DFT results

Task: estimate the r²SCAN result for Re on Zr's site in monoclinic ZrO2 (space group P21/c) (charge +3).
Answer: O Bader charge (one atom, 1.8 Å from the defect center) -1.02 e, 2-atom average QTAIM charge for the lower-valued of 2 kinds of O site 1.9 Å from the defect centre -1.14 e, O QTAIM charge (single atom, 1.9 Å from the defect centre, higher-valued of 2 site types there) -1.04 e, O Bader charge (one atom, 2.0 Å from the defect center) -1.16 e, average net Bader charge of 2 oxygen atoms at a distance of 2.2 Å from the defect centre -1.25 e and Zr Bader charge (one atom, 3.4 Å from the defect center) 2.67 e

Q: What does r²SCAN on r²SCAN+rVV10 geometries give for an O atom (in a molecule with no bond to the surface; bonded to S; one of 2 alike) of intact adsorbed MeSO3H on amorphous HfO2 surface with OH at an areal density of 6.7 nm⁻² (at a coverage of 0.84/nm²) (remark: one small patch, and a learned potential made the glass; at best metastable, as a reacted form is lower)?
A: The Q_Bader of O (ground state) is -1.32 e, the q_Bader(O) with the core hole (hole charge included) is -0.72 e, the adsorbate Bader electron gain in the core-hole state (overstates charge transfer) is 0.11 and the highest minus lowest initial-state O 1s core-level shift (CLS) among like atoms is 0.34 eV.

Q: What does r²SCAN on r²SCAN+rVV10 geometries give for a surface O atom (bonded to H and 3 Zn; level with the adsorbate-free surface's top heavy atom) beside the adsorbed product of the step N2H4 → NHNH2* + H* (N2H4 dissociates at a bond to H) on bare wurtzite ZnO(10-10) (coverage 0.75 per nm²) (remark: the product may have lower forms)?
A: The Q_Bader of O (ground state) is -1.31 e and the q_Bader(O) with the core hole (hole charge included) is -1.02 e.

Q: What does r²SCAN on r²SCAN+rVV10 geometries give for a surface O atom (bonded to H and Ga, and to Al of the adsorbate; 0.1 Å below the adsorbate-free surface's top heavy atom; one of 2 alike) beside the adsorbed product of the step O-H* + AlCl3 → O-AlCl2* + HCl on (010)-oriented β-Ga2O3 with a hydroxylated surface (terminal OH: 5.8 × 10¹⁴ cm⁻², bridging OH: 5.8 × 10¹⁴ cm⁻²) (at a coverage of 0.73/nm²) (remark: the product may have lower forms)?
A: The Q_Bader of O (ground state) is -1.39 e, the q_Bader(O) with the core hole (hole charge included) is -0.86 e and the highest minus lowest initial-state O 1s core-level shift (CLS) among like atoms is 0.10 eV.

Q: What does r²SCAN on r²SCAN+rVV10 geometries give for a surface O atom (bonded to 2 Al; 4.9 Å below the adsorbate-free surface's top heavy atom) beside reacted ZrCp(NMe2)3 (turned into C11H24N3Zr (with H from the slab, on O)) on amorphous Al2O3 surface with OH at an areal density of 7.2 nm⁻² (at a coverage of 0.45/nm²) (remark: one small patch, and a learned potential made the glass; the surface is metastable, as it has a lower form; other products may be lower)?
A: The Q_Bader of O (ground state) is -1.64 e and the q_Bader(O) with the core hole (hole charge included) is -0.91 e.

Q: What does r²SCAN on r²SCAN+rVV10 geometries give for an O atom (in C4H12NO3Si; bonded to O and Si) of the adsorbed product of the step O-SiMe2(NMe2)* + O3 → O-SiMe(NMe2)(OOOMe)* (earlier: SiMe2(NMe2)2 binds at O-H and loses NMe2 as HNMe2) on α-cristobalite SiO2(101) surface with 4.9 single silanol groups per nm² (at a coverage of 0.61/nm²) (remark: the product may have lower forms)?
A: The Q_Bader of O (ground state) is -0.86 e.

Q: What does r²SCAN give for a defect pair of zirconium substituting for lanthanum and an oxygen self-interstitial in hexagonal La2O3 (charge -1, atom: O with 1 Zr at 1.94 Å, 1 O at 2.42 Å and 3 La at 2.53 Å, part of the defect)?
A: The QTAIM atomic charge of O in the ground state is -1.31 e.

Q: What does r²SCAN on r²SCAN+rVV10 geometries give for an O atom (in C11H18OTi; bonded to C and Ti) of the adsorbed product of the step O-H* + O-Ti(C5Me5)(OMe)2* → (O)2Ti(C5Me5)(OMe)* + MeOH (earlier: Ti(C5Me5)(OMe)3 binds at O-H and loses OMe as MeOH) on hydroxylated anatase TiO2(001), with 4.7 terminal OH per nm² (coverage 0.78 per nm²) (remark: the real surface's full reconstruction is left out; the product may have lower forms)?
A: The Q_Bader of O (ground state) is -1.12 e, the q_Bader(O) with the core hole (hole charge included) is -0.69 e and the adsorbate Bader electron gain in the core-hole state (overstates charge transfer) is 0.19.

Task: estimate the r²SCAN result for a defect pair of silicon substituting for hafnium and tungsten substituting for hafnium in HfO4Zr (space group Pc) (+2 charge state, polar o-phase, Hf and Zr ordered on alternate (001) planes).
Answer: O QTAIM charge (single atom, 2.9 Å from the defect centre, higher-valued of 2 site types there) -1.29 e, average net Bader charge of 2 oxygen atoms at a distance of 3.2 Å from the defect centre -1.25 e, O Bader charge (one atom, 3.4 Å from the defect center) -1.28 e, O Bader charge (one atom, 3.6 Å from the defect center) -1.47 e, O Bader charge (one atom, 3.8 Å from the defect center) -1.18 e and O Bader charge (one atom, 4.2 Å from the defect center) -1.30 e